Simulation summary

Q: What does DFT (PBEsol) give for the (100) surface of La3RhAu (space group Cmcm) (8.2 Å film)?
A: The surface energy σ is 1.0 J m-2.

Task: estimate the HSE06 hybrid DFT result for the (100) surface of NiAl2 (space group I4/mmm) (4.0 Å film) (remark: doubtful: it includes the strain energy of another functional's geometry).
Answer: surface energy σ 1.6 J m-2

Task: estimate the LDA+SOC result for the (100) facet of ordered PbS0.5Se0.5 (space group No. 69) (10.6 Å thick) (remark: doubtful: it includes the strain energy of another functional's geometry).
Answer: surface energy σ 0.6 J m-2

Task: estimate the PET-OMAD-S (machine-learned potential) result for the (001) facet of InKS (space group No. 63) (6.0 Å thick).
Answer: surface energy σ 0.2 J m-2

Task: estimate the DFT (PBEsol) result for the (111) facet of Sr (space group No. 229) (8.1 Å thick).
Answer: surface energy σ 0.5 J m-2

Task: estimate the r2SCAN meta-GGA result for the (001) facet of SnPdBa (space group No. 198) (3.5 Å thick) (remark: doubtful: it includes the strain energy of another functional's geometry).
Answer: surface energy σ 0.8 J m-2

Q: What does HSE06 hybrid DFT give for the (010) surface of ScRh6Ga5 (space group Cmmm) (6.4 Å film) (remark: doubtful: it includes the strain energy of another functional's geometry)?
A: The surface energy σ is 1.7 J m-2.

Q: What does r2SCAN+SOC give for the (010) facet of Cu2TlCsCl4 (space group No. 23) (7.9 Å thick) (remark: doubtful: it includes the strain energy of another functional's geometry)?
A: The surface energy σ is 0.1 J m-2.

Task: estimate the DFT (PBEsol) result for the (111) facet of Cd3Zr (space group No. 221) (12.5 Å thick).
Answer: surface energy σ 1.3 J m-2

Q: What does WC give for the (010) facet of ordered GeS0.4Se0.2Te0.4 (space group No. 8) (4.0 Å thick) (remark: doubtful: it includes the strain energy of another functional's geometry)?
A: The surface energy σ is 0.3 J m-2.

Q: What does DFT (PBEsol) give for the (110) facet of Sc8C2O (space group No. 12) (11.2 Å thick)?
A: The surface energy σ is 1.5 J m-2.

Task: estimate the HSE06 hybrid DFT result for the (100) facet of RuLa2Ca (space group No. 12) (12.6 Å thick) (remark: doubtful: it includes the strain energy of another functional's geometry).
Answer: surface energy σ 0.4 J m-2